Calculations on Mg5InGa6 intermetallic in Immm with DFT (r2SCAN) yield a DOS at the Fermi level of 0.34 per eV per atom.
Calculations on the manganese titanium sulfide MnTi2S4 in R3m with DFT (r2SCAN) yield a DOS at the Fermi level of 0.27 per eV per atom.
Calculations on the silver platinum selenide Ag2Pt3Se8 in C2/m with DFT (r2SCAN) yield a DOS at the Fermi level of 0.44 per eV per atom.
With DFT (r2SCAN), we obtain for Ca2AgGe2Si in Fmmm a DOS at the Fermi level of 0.15 per eV per atom.
Calculations on ZrRu3C in Pm-3m with DFT (r2SCAN) yield a DOS at the Fermi level of 0.27 per eV per atom.
Calculations on LaRuGeN in P4/nmm with DFT (r2SCAN) yield a DOS at the Fermi level of 0.32 per eV per atom.
Calculations on Y3PtGa3Ge2 in P-62m with DFT (r2SCAN) yield a DOS at the Fermi level of 0.38 per eV per atom.
Calculations on TiFe6Ga intermetallic in P4/mmm with DFT (r2SCAN) yield a DOS at the Fermi level of 0.43 per eV per atom.
Calculations on the magnesium nickel silicide Mg3NiSi3 in C2/m with DFT (r2SCAN) yield a DOS at the Fermi level of 0.29 per eV per atom.
With DFT (r2SCAN), we obtain for CuAu4Zn2Al in R-3m a DOS at the Fermi level of 0.24 per eV per atom.
Calculations on RhPt3Al2 intermetallic in Pmc21 with DFT (r2SCAN) yield a DOS at the Fermi level of 0.41 per eV per atom.
Calculations on the lanthanum copper germanide LaCuGe in P63/mmc with DFT (r2SCAN) yield a DOS at the Fermi level of 0.19 per eV per atom.
With r2SCAN+rVV10, we obtain for Ba12Pd5Au intermetallic in C2/m a DOS at the Fermi level of 0.58 per eV per atom.
With DFT (r2SCAN), we obtain for Ca3Pd6Sn5 intermetallic in Pmmn a DOS at the Fermi level of 0.43 per eV per atom.
Calculations on TiCo2Au intermetallic in P4/mmm with DFT (r2SCAN) yield a DOS at the Fermi level of 0.36 per eV per atom.
Calculations on Sc2InAl2 in P4/mbm with DFT (r2SCAN) yield a DOS at the Fermi level of 0.31 per eV per atom.
With DFT (r2SCAN), we obtain for the thallium plutonium oxide TlPuO in P4/nmm a DOS at the Fermi level of 0.87 per eV per atom.
Calculations on BaMg2Pt3 in P6/mmm with DFT (r2SCAN) yield a DOS at the Fermi level of 0.38 per eV per atom.
With DFT (r2SCAN), we obtain for CaLaPt4Sn2 intermetallic in P-6m2 a DOS at the Fermi level of 0.53 per eV per atom.
Calculations on the yttrium iridium germanide YIrGe2 in Immm with DFT (r2SCAN) yield a DOS at the Fermi level of 0.29 per eV per atom.
With DFT (r2SCAN), we obtain for La4IrSb in P21/m a DOS at the Fermi level of 0.84 per eV per atom.
With DFT (r2SCAN), we obtain for MgZr12Al3 intermetallic in P4/mmm a DOS at the Fermi level of 0.83 per eV per atom.
Calculations on the calcium nickel boride Ca3Ni7B2 in R-3m with DFT (r2SCAN) yield a DOS at the Fermi level of 0.21 per eV per atom.
With DFT (r2SCAN), we obtain for Ca2Pt2Ag in Immm a DOS at the Fermi level of 0.31 per eV per atom.
With DFT (r2SCAN), we obtain for YNi3Al9 intermetallic in R32 a DOS at the Fermi level of 0.18 per eV per atom.
Calculations on Mg6Ir5Zn in Cmmm with DFT (r2SCAN) yield a DOS at the Fermi level of 0.39 per eV per atom.
With DFT (r2SCAN), we obtain for Mg3AuZn2 intermetallic in Cmmm a DOS at the Fermi level of 0.29 per eV per atom.
Calculations on Y6Pd2Au intermetallic in Immm with DFT (r2SCAN) yield a DOS at the Fermi level of 0.91 per eV per atom.
Calculations on the chromium rhodium telluride Cr2RhTe4 in Fdd2 with DFT (r2SCAN) yield a DOS at the Fermi level of 0.34 per eV per atom.
With DFT (r2SCAN), we obtain for Ba4IrGa intermetallic in C2/c a DOS at the Fermi level of 0.38 per eV per atom.
With DFT (r2SCAN), we obtain for LaYZn2Ga2 intermetallic in P3m1 a DOS at the Fermi level of 0.15 per eV per atom.
Calculations on Li(O2)4 in R-3m with r2SCAN+rVV10 yield a DOS at the Fermi level of 0.026 per eV per atom.